* Ru(cyclo[CCHCHCHCHCH])(chd) adsorbed on Ru(0001) precovered with 3.8 CO per nm², 1.59 nm² cell, chd: 1,3-cyclohexadiene: rev-vdW-DF2 net QTAIM charge on the adsorbate -0.10 e, work function shift upon adsorption -0.92 eV, upper end of the adsorbate's harmonic vibrational spectrum 3091 1/cm
* MoH2Cp2 adsorbed on Mo(110) precovered with 11.4 H per nm², 1.75 nm² cell: rev-vdW-DF2 (remark: an adsorbed state may be short-lived) net QTAIM charge on the adsorbate -1.32 e, work function shift upon adsorption -0.81 eV, upper end of the adsorbate's harmonic vibrational spectrum 3156 1/cm